Computed values

With PET-OMAD-S (machine-learned potential), we obtain for Cu2CaAs2 in P-3m1 an average volume per atom of 19 Å³ per atom.

Calculations on IrTiO4 in I41md with PBEsol yield a softest optical mode frequency at q = 0 (negative if unstable) of 118.6 cm^-1.

Calculations on a neutral Sb_i center in Rh4ZrLa2Sb3 in P-4m2 (30-atom cell) with HSE06 yield a density of states within about 0.4 eV of the Fermi energy of 0.471 states/eV per atom.

Calculations on Mg4Sn3 in Immm with LDA yield a density of states within about 0.2 eV of the Fermi energy of 0.388 states/eV per atom.